Calculated properties

the gas-phase reaction Mo(EtCp)(CO)2(NO) → Mo(CO)2(NO) + EtCp by a collision-limit estimate on ωB97M-V//PBE0-D3(BJ) (remark: not checked against measurements; unsure, as CCSD(T) disagrees) => log10 of an upper bound on the high-pressure rate constant in s⁻¹ (200 °C) -33.8, log10 of an upper bound on the high-pressure rate constant in s⁻¹ (300 °C) -24.2, log10 of an upper bound on the high-pressure rate constant in s⁻¹ (400 °C) -17.4
bare (110) face of tungsten, HfCl4 adsorbed on a full inhibitor layer of benzotriazole (bound by benzotriazole → C6H5N3*; 2.0 per nm²), less one molecule per cell,, 1.48 nm² cell, gas at 10 Pa by transition-state theory on rev-vdW-DF2//r2SCAN+rVV10 (remark: not checked against measurements; with estimated vibrations) => log10 of the equilibrium fractional coverage by the intact molecule, ignoring reactions (250 °C) 0.0
Y-doped, O-deficient tetragonal ZrO2 (P42/nmc) with Y on 6.25% of cation sites and compensating vacancies on 1.56% of O sites, clamped to the polar phase's (111) plane at -3% biaxial strain, in its own lowest orientation, one quasi-random Zr30Y2O63 cell by r2SCAN+rVV10 (remark: the tetragonal cell is distorted, and is tetragonal only on average) => effective coordination number of Y 7.7, mean bond length of Y 2.307 Å, effective coordination number of Zr 6.6, mean bond length of Zr 2.142 Å, effective coordination number of O 3.4, mean bond length of O 2.150 Å
removal of NH3 from gaseous SbCl3(NH3) to leave SbCl3 by ωB97M-V//ωB97X-D3(BJ) (remark: not checked against measurements) => bond dissociation energy at 0 K 0.41 eV